1. LiMnSb (P4/nmm), neutral H interstitial, 24-atom cell, from the pure elements: AM05 (remark: doubtful: it includes the strain energy of another functional's geometry) defect formation enthalpy ΔHf 0.29 eV
2. IrRuLaP2 (P4/nmm, #129), neutral interstitial La (La_i), 30-atom simulation cell, with respect to the elemental phases: PET-OMAD-S (machine-learned potential) defect formation enthalpy ΔHf 4.98 eV
3. Al2FeSc (P4/mmm, #123), neutral vacancy on the Al sublattice (VAl), 32-atom simulation cell, with respect to the elemental phases: DFT (r2SCAN) (remark: doubtful: it relaxed to a cell whose proportions differ from the given one's by over 8%) defect formation enthalpy ΔHf 2.27 eV
4. Ga7InP2As6 (P1, #1), neutral vacancy on the As sublattice (VAs) (site 1 of 6), 32-atom simulation cell, with respect to the elemental phases: DFT (r2SCAN) defect formation enthalpy ΔHf 2.93 eV